Simulation summary

- Os12Ir5B17 (space group P-6m2): r2SCAN cell volume per atom 10.4 A^3/atom
- orthorhombic ReHfBa₂N₅ (space group #63): r2SCAN cell volume per atom 18.0 A^3/atom
- orthorhombic HfMn₃SrN₅ (space group #63): r2SCAN cell volume per atom 12.8 A^3/atom
- orthorhombic Ru₂TiP₃ (space group #62), no spin: r2SCAN+rVV10 cell volume per atom 14.2 A^3/atom
- monoclinic Zn₂Y₂O₅ (space group #14): r2SCAN cell volume per atom 13.5 A^3/atom
- orthorhombic MoTaSe₄ (space group #59), no spin: r2SCAN+rVV10 cell volume per atom 21.4 A^3/atom
- monoclinic SnNiLa₂S₆ (space group #14): r2SCAN+rVV10 cell volume per atom 21.8 A^3/atom
- tetragonal Fe₈NbZr₂Sc (space group #115): r2SCAN+rVV10 cell volume per atom 14.3 A^3/atom
- monoclinic Fe₃C₄H₆S₃ (space group #12): PBEsol cell volume per atom 12.5 A^3/atom
- monoclinic Ca₃N₂ (space group #12): r2SCAN cell volume per atom 19.9 A^3/atom
- trigonal AlSc₂BiTe₅ (space group #156): r2SCAN+rVV10 cell volume per atom 31.4 A^3/atom
- hexagonal Ir₃NiU₂ (space group #194): r2SCAN cell volume per atom 17.0 A^3/atom